DFT-PBE predicts that a neutral N vacancy (site 2 of 8) in Ge3Si3N8 in Cc (28-atom cell, from the pure elements) has a formation energy E_f of 4.39 eV.

PBE+D3(BJ) gives neutral Se on the Ga site (SeGa) (site 2 of 3) in trigonal InGa3TeSe3 in P3m1, No. 156 (biaxial ε∥ = +2%, (0001) plane in the ordered lattice's basis, cell size 32 atoms, μi at pure-element values) a formation energy E_f of 1.98 eV.

DFT-PBEsol gives neutral interstitial H (H_i) in monoclinic Al4GeO8 in C2/m, No. 12 (26-atom host supercell, chemical potentials taken from the elemental phases) a formation energy E_f of 2.24 eV.

DFT (LDA) predicts that neutral Co on the Ge site (CoGe) in tetragonal YCo2Ge2 in I4/mmm, No. 139 (25-atom host supercell, chemical potentials taken from the elemental phases) (remark: doubtful: it includes the strain energy of another functional's geometry) has a formation energy E_f of 1.91 eV.

PBE+D3(BJ) predicts that a neutral Sn interstitial in SnPtS2Se2 in P3m1 (24-atom cell, from the pure elements) has a formation energy E_f of 0.27 eV.

DFT-PBE predicts that a neutral S vacancy in CuGaSSe in Cc (under +0.75% of biaxial strain in the (001) plane ({001} on the underlying tetragonal axes), 32-atom cell, from the pure elements) has a formation energy E_f of 2.53 eV.

PW91 gives neutral Ni on the Pd site (NiPd) in tetragonal PdNiGe in P4/nmm, No. 129 (24-atom host supercell, chemical potentials taken from the elemental phases) (remark: doubtful: it includes the strain energy of another functional's geometry) a formation energy E_f of 0.50 eV.

LAK predicts that neutral Al on the Sb site (AlSb) in rhombohedral Al2PSb in R3m, No. 160 (28-atom host supercell, chemical potentials taken from the elemental phases) (remark: doubtful: it includes the strain energy of another functional's geometry) has a formation energy E_f of 2.29 eV.